{"formula": "cubic AgLuKFrCl6", "sg": "F-43m, cubic", "xc": "PET-MAD-S 1.6 (machine-learned potential)", "remark": "without LO-TO splitting", "ω_max(Γ) [cm⁻¹]": 294}
{"formula": "triclinic C20H16Cl4Cu4P4", "sg": "P-1, triclinic", "xc": "r²SCAN+D3(BJ)", "remark": "without LO-TO splitting", "ω_max(Γ) [cm⁻¹]": 3187}
{"formula": "tetragonal AuZnAg8La10", "sg": "I4/mmm, tetragonal", "xc": "SevenNet-0 (machine-learned potential)", "remark": "without LO-TO splitting", "ω_max(Γ) [cm⁻¹]": 108}
{"formula": "trigonal Co2VW2Si4", "sg": "P3m1, trigonal", "xc": "PBEsol", "remark": "without LO-TO splitting", "ω_max(Γ) [cm⁻¹]": 418}
{"formula": "tetragonal Ni3Pd", "sg": "I4/mmm, tetragonal", "xc": "EAM (force field)", "remark": "without LO-TO splitting", "ω_max(Γ) [cm⁻¹]": 280}
{"formula": "cubic Sr6N2BiP", "sg": "Fm-3m, cubic", "xc": "PET-OMAD-S+D3(BJ) (machine-learned potential)", "remark": "without LO-TO splitting", "ω_max(Γ) [cm⁻¹]": 454}
{"formula": "tetragonal RuFe2Cr", "sg": "I4/mmm, tetragonal", "xc": "MACE-MPA-0 (machine-learned potential)", "remark": "without LO-TO splitting", "ω_max(Γ) [cm⁻¹]": 195}
{"formula": "trigonal SrAg2O2", "sg": "P-3m1, trigonal", "xc": "MACE-MPA-0 (machine-learned potential)", "remark": "without LO-TO splitting", "ω_max(Γ) [cm⁻¹]": 334}
{"formula": "PdLi8", "sg": "I4/mmm", "xc": "MACE-MPA-0 (machine-learned potential)", "remark": "without LO-TO splitting", "ω_max(Γ) [cm⁻¹]": 356}
{"formula": "C10H6As4Te4", "sg": "Fmmm", "xc": "rVV10", "remark": "without LO-TO splitting", "ω_max(Γ) [cm⁻¹]": 3067}
{"formula": "tetragonal ZnPdRhHf", "sg": "I-4m2, tetragonal", "xc": "PET-OMat-S (machine-learned potential)", "remark": "without LO-TO splitting", "ω_max(Γ) [cm⁻¹]": 179}
{"formula": "trigonal ordered SnTe0.25S1.75", "sg": "P3m1, trigonal", "case": "-1.5% biaxial strain in the (0001) plane", "xc": "MACE-MPA-0+D3(BJ) (machine-learned potential)", "remark": "without LO-TO splitting", "ω_max(Γ) [cm⁻¹]": 321}
{"formula": "Y6MoO12", "sg": "R-3", "xc": "PET-OMat-S (machine-learned potential)", "remark": "without LO-TO splitting", "ω_max(Γ) [cm⁻¹]": 719}
{"formula": "rhombohedral Pt2SiGe2", "sg": "R3m, rhombohedral", "xc": "PET-OMAD-S (machine-learned potential)", "remark": "without LO-TO splitting", "ω_max(Γ) [cm⁻¹]": 383}
{"formula": "orthorhombic Zr2PbBaO6", "sg": "Amm2, orthorhombic", "xc": "SevenNet-l3i5 (machine-learned potential)", "remark": "without LO-TO splitting", "ω_max(Γ) [cm⁻¹]": 733}
{"formula": "Al2IrCrO8", "sg": "Cmmm", "xc": "PET-OMat-S (machine-learned potential)", "remark": "without LO-TO splitting", "ω_max(Γ) [cm⁻¹]": 770}
{"formula": "orthorhombic Al2InSc3N6", "sg": "Amm2, orthorhombic", "xc": "PET-MAD-S 1.6 (machine-learned potential)", "remark": "without LO-TO splitting", "ω_max(Γ) [cm⁻¹]": 677}
{"formula": "monoclinic C29H23OP", "sg": "Cc, monoclinic", "case": "at 0.5 GPa", "xc": "HSE06+D3(BJ)", "remark": "doubtful: the cell isn't fully relaxed; without LO-TO splitting", "ω_max(Γ) [cm⁻¹]": 3241}
{"formula": "monoclinic Ga3Co2Mg2", "sg": "C2/m, monoclinic", "xc": "SevenNet-l3i5 (machine-learned potential)", "remark": "without LO-TO splitting", "ω_max(Γ) [cm⁻¹]": 274}
{"formula": "monoclinic ordered Rb1.5K0.5CaPb", "sg": "Pm, monoclinic", "xc": "PET-OMAD-S (machine-learned potential)", "remark": "without LO-TO splitting", "ω_max(Γ) [cm⁻¹]": 214}
{"formula": "orthorhombic PbHg3S2Se2", "sg": "Cmm2, orthorhombic", "xc": "PET-MAD-S 1.6 (machine-learned potential)", "remark": "without LO-TO splitting", "ω_max(Γ) [cm⁻¹]": 270}
{"formula": "orthorhombic Cr3WV4N4", "sg": "Amm2, orthorhombic", "xc": "PBEsol", "remark": "without LO-TO splitting", "ω_max(Γ) [cm⁻¹]": 679}
{"formula": "cubic NbScMg2O6", "sg": "Fm-3m, cubic", "xc": "PBEsol", "remark": "without LO-TO splitting", "ω_max(Γ) [cm⁻¹]": 926}
{"formula": "trigonal Cd2Pd4Mg3", "sg": "P-3m1, trigonal", "xc": "PBEsol", "remark": "without LO-TO splitting", "ω_max(Γ) [cm⁻¹]": 284}